Computed values

With TASK, we obtain for magnesium indium selenide (Mg2In2Se5) in P-3m1 a calculated excess of the least direct gap over the band gap in TASK of 0.00 eV.
Calculations on SnV4O12 in C2 with DFT-r2SCAN yield a shear modulus of 23 GPa and a Young's modulus of 59 GPa.
Calculations on MnTaO4 in P-1 with r²SCAN+U yield a largest atomic moment of 3.33 μB, a magnetisation of 0.00 T and a lead of parallel spins over the best other order of -15 meV per magnetic atom.
With DFT-r2SCAN, we obtain for Mn7(PO4)6 in P-1 a free path beyond which half of the heat is carried at 300 K by the Boltzmann equation in r2SCAN of 1.4 nm and a share of the heat-carrying phonons' scattering that is by four-phonon collisions at 300 K by the Boltzmann equation in r2SCAN of 14.8 %.
Calculations on intermetallic Sc2OsRh in Fm-3m with DFT-r2SCAN yield a spin polarisation of the current, negative for the minority spin of 0.00 %, a lowest plasma frequency of any direction of 6.87 eV, a highest plasma frequency of any direction of 6.87 eV, a resistivity times mean free path of 8.6 10⁻¹⁶ Ω m², a resistivity times mean free path, along the best axis of 8.6 10⁻¹⁶ Ω m² and a resistivity times mean free path, along the worst axis of 8.6 10⁻¹⁶ Ω m².
Calculations on BaZnOTe in R3m (temperature: 300) with Boltzmann equation in r²SCAN yield a mean lattice thermal conductivity in r2SCAN at 300 K of 5.18 W/(m K), a lattice thermal conductivity in its worst direction at 300 K by the Boltzmann equation in r2SCAN of 2.82 W/(m K), a ratio of the best direction's lattice thermal conductivity to the worst's at 300 K by the Boltzmann equation in r2SCAN of 2.26, a mean width of the phonons, as a share of their frequency, at 300 K by the Boltzmann equation in r2SCAN of 1.86 % and a share of the lattice thermal conductivity that is tunnelling between modes at 300 K by the Boltzmann equation in r2SCAN of 0.78 %.
Calculations on cesium bismuth mercury bromide (Cs2BiHgBr6) in Fm-3m with G0W0@r²SCAN yield a narrowing of the bands at the Fermi level by G0W0 from r2SCAN of -2 %, an occupied bandwidth by G0W0 from r2SCAN of 0.90 eV and a quasiparticle weight Z at the Fermi level by G0W0 from r2SCAN of 0.653.
With r²SCAN, averaged at 300 K, over all directions, we obtain for ordered CdSn0.5Ge0.5P2 in I-4 a mean hole mass of 0.42 mₑ.
With DFT-r2SCAN, we obtain for Fe4Ir in I4/m a magnetic moment of 2.4 μB per atom.
Calculations on K2Zn3GeP4 in C222 with r²SCAN+rVV10 yield a volume of 22 Å³ per atom.
Calculations on copper titanium selenide (Cu2TiSe3) in C2/m with DFT-HSE06 yield a formation energy of -0.8 eV per atom.
With DFT-r2SCAN, we obtain for Sc2Ga3 in Fdd2 a bulk modulus of 89 GPa.
With DFT-r2SCAN, we obtain for Ca3Au in Pnma a root-mean-square Fermi velocity of 3.49 10⁵ m/s, a plasma frequency along a of 2.70 eV, a plasma frequency along b of 3.11 eV and a plasma frequency along c of 2.80 eV.
Calculations on the (102) surface of stannite Cu2CdSiTe4 in I-42m with DFT-r2SCAN yield a surface energy of 0.4 J/m².
Calculations on V3PN in Cmcm (compare: mixture) with RPBE against the same mixture relaxed again yield an energy in RPBE above the mixture of its competing phases of 5 meV per atom.
With DFT-r2SCAN, we obtain for barium cadmium sulfide (Ba2CdS3) in Pnma a calculated band gap of 2.6 eV.
With a fit to the RPA's screening (on r²SCAN's bands), we obtain for CuAlSeS in I2_12_12_1 an inverse range of the screening of 1.26 Å⁻¹.
Calculations on lithium manganese chloride (LiMn3Cl8) in C2/m with r²SCAN+rVV10 yield a free path beyond which half of the heat is carried at 300 K by the Boltzmann equation in r2SCAN of 16.9 nm and a share of the heat-carrying phonons' scattering that is by four-phonon collisions at 300 K by the Boltzmann equation in r2SCAN of 8.3 %.
With phonons alone in r²SCAN, at 300 K, we obtain for MgRh6GeAs3 in P-6m2 a mean free path of electrons at 300 K of 3.5 nm and a phonon-limited resistivity at 300 K of 64.98 μΩ cm.
Calculations on Sr8Sb4OF2 in I4/mmm (wavelength: 193) with HSE06 with independent particles, at long wavelengths yield a long-wave refractive index by independent particles on HSE06's bands of 2.69 and a long-wave birefringence by independent particles on HSE06's bands of 0.060.
Calculations on La3As2Se in Immm with r²SCAN+rVV10 yield a formation energy of -2.0 eV per atom.
Calculations on intermetallic Ho2Pd6Be(331) in Fm-3m with DFT-r2SCAN yield a surface energy of 1.7 J/m².
Calculations on scandium magnesium silicide (Sc2MgSi2) in P4/mbm with DFT-r2SCAN yield a resistivity at 300 K of a square wire 8 nm wide in r2SCAN, with any correction for spin-orbit coupling of 35.2 μΩ cm, a Drude lifetime of the electrons at 300 K in r2SCAN, with any correction for spin-orbit coupling of 21.3 fs, a phonon-limited resistivity at 77 K by Ziman's formula of 2.60 μΩ cm, a plasma energy in r2SCAN, with any correction for spin-orbit coupling of 2.80 eV, a rise of the phonon-limited resistivity with temperature at 300 K in r2SCAN, with any correction for spin-orbit coupling of 0.402 % per K and a ratio of the highest to the lowest resistivity by direction in r2SCAN, with any correction for spin-orbit coupling of 1.66.
Calculations on CaY4Ge3O13 in P6_3 with DFT-r2SCAN yield a density of 4.98 g/cm³, an energy above competing phases of 24 meV/atom and a cohesive energy of 6.21 eV/atom.
Calculations on In3Se2S2 in C2/m with DFT-r2SCAN yield a bulk modulus of 49 GPa.
Calculations on magnesium tin oxide (MgSn2O5) in Cmcm with DFT-r2SCAN yield a lattice thermal conductivity in its best direction at 300 K by the Boltzmann equation in r2SCAN of 11.86 W/(m K).
Calculations on Pb2YSbO6 in C2/c with DD-RSH-CAM with spin-orbit coupling yield a calculated band gap of 4.3 eV.
Calculations on the (103) facet of sodium lead sulfide (NaPb4S5) in Immm with r²SCAN+rVV10 yield a surface energy of 0.5 J/m².
Calculations on Be2TeSe in I-42d with G0W0@r²SCAN, with spin-orbit coupling where it matters, at 300 K yield a density-of-states mass of the holes by G0W0 of 0.54 mₑ.
Calculations on barium cobalt silicide (BaCo2Si2) in I4/mmm with DFT-r2SCAN yield a magnetic moment of 0.0 μB per atom.
With Boltzmann equation in r²SCAN+U, we obtain for FeSO4 in Pnma (remark: without scattering by spins) a ratio of the best direction's lattice thermal conductivity to the worst's at 300 K by the Boltzmann equation in r2SCAN+U of 1.25, a lattice thermal conductivity in its worst direction at 300 K by the Boltzmann equation in r2SCAN+U of 2.32 W/(m K) and a mean lattice thermal conductivity in r2SCAN+U at 300 K of 2.51 W/(m K).
With r²SCAN+rVV10, we obtain for the (0001) surface of Y2In2Se5 in P-3m1 a surface energy of 0.1 J/m².